DFT results

* bare TiN(100), reaction Mo(CO)6 → Mo(CO)5* + CO* at a full inhibitor layer of 2,2,6,6-tetramethyl-3,5-heptanedione (enol) (bound by Hthd → C11H19O2* + ½ H2; 1.7 per nm²), 1.78 nm² cell: r²SCAN+rVV10 (remark: an unconfirmed saddle) reacting Mo-C distance at the transition state 2.50 Å, reacting Mo-Ti distance at the transition state 3.78 Å, reacting C-Ti distance at the transition state 2.42 Å